formula & space group & case & method & remark & total spin moment m_s of the cell [μB] & largest atomic spin magnetic moment [μB] \\
\hline
BaWO4 & C2/c & Nb substituting for W, 1 in 4 & PBEsol & doubtful: it relaxed to a cell whose proportions differ from the given one's by over 8% & 1 & 0.166 \\
MgS & #216 & neutral Vac_Mg, calculated in a cell of 54 atoms & PBEsol & - & 2 & 0.262 \\
Ta4CaO11 & #182 & Zr_Ta (site 2 of 2), substituted fraction x = 1/8 & r2SCAN+D3(BJ)-ATM & - & 1 & 0.408 \\
ordered BaZr0.5Ti0.5O3 & #99 & Nb_Zr, substituted fraction x = 1/4 & DD-PBE0 & doubtful: the run may have ended in a false, metastable or unconverged electronic or spin state & 0.250 & 0.057 \\